First-principles data

Within ωB97X-D3(BJ), the gas-phase abstraction MoBr4 + SiCl3 → MoBr3 + SiBrCl3 is found to have a change in entropy from reactants to products at 298 K and 1 bar of 2.2 J/(mol K) and a reaction zero-point energy change ΔE_ZPE of 2.0 kJ mol⁻¹. Within ωB97X-D3(BJ), the Ti(CH2)Cl3 + H2O abstraction channel of the gas-phase Ti(CH3)Cl3 + OH reaction is found to have a change in entropy from reactants to products at 298 K and 1 bar of 31.9 J/(mol K) and a reaction zero-point energy change ΔE_ZPE of -0.7 kJ mol⁻¹. Within ωB97X-D3(BJ), the gas-phase ligand exchange Mo(N(CH3)2)4 + AlCl3 → Mo(N(CH3)2)3Cl + Al(N(CH3)2)Cl2 is found to have a change in entropy from reactants to products at 298 K and 1 bar of 24.2 J/(mol K) and a reaction zero-point energy change ΔE_ZPE of 3.5 kJ mol⁻¹. the gas-phase protolysis Mo(CH2CHCH2)4 + N2H4 → Mo(CH2CHCH2)3(NH2NH) + CH3CHCH2 was studied in ωB97X-D3(BJ), where its change in entropy from reactants to products at 298 K and 1 bar equals 27.9 J/(mol K) and its reaction zero-point energy change ΔE_ZPE equals -5.2 kJ mol⁻¹.